DFT results

Crystal & System & Functional & Cu 3d weight in the excess-electron MO of the relaxed anion [%] & Cu 4s weight in the excess-electron MO of the relaxed anion [%] & F 2p weight in the excess-electron MO of the relaxed anion [%] & Root-mean-square radius of the excess electron's orbital at the optimized anion geometry [angstrom] \\
\hline
gaseous CuFCl & name: chlorofluorocopper & ωB97M-V//ωB97X-D3(BJ) & 69 & 20 & 5 & 1.1 \\